With r²SCAN+rVV10, we obtain for RhS4 (space group P21/c) an average Bader charge of Rh of 0.57 e and an average Bader charge of S of -0.14 e.
Calculations on TiNi4Pt (space group F-43m, cubic) with r²SCAN yield an average Bader charge of Ti of 1.61 e, an average Bader charge of Ni of -0.18 e and an average Bader charge of Pt of -0.90 e.
Calculations on Ag5BiF8 (space group I-4m2, tetragonal) with r²SCAN yield an average Bader charge of Ag of 0.75 e, an average Bader charge of Bi of 2.28 e and an average Bader charge of F of -0.75 e.
Calculations on LaPd2Si2 (space group I4/mmm) with r²SCAN yield an average Bader charge of La of 1.60 e, an average Bader charge of Pd of -0.75 e and an average Bader charge of Si of -0.05 e.